initially clean Mo(110) with 21.5 H atoms added per nm², recoil ejection of Mo from the surface, kick along the outward normal to the Mo atom, which has 10 Mo-Mo and 4 Mo-H bonds to the surface and lies 1.17 Å below the highest atom, 0.84 nm² cell at 0 K, one trajectory after a recoil of 10.13 eV by r²SCAN molecular dynamics → instantaneous E_k of Mo in the surface-normal direction at 112.48 fs 1.31 eV, instantaneous E_k of Mo in the surface-normal direction at 149.63 fs 0.63 eV, instantaneous E_k of Mo in the surface-normal direction at 202.14 fs 0.33 eV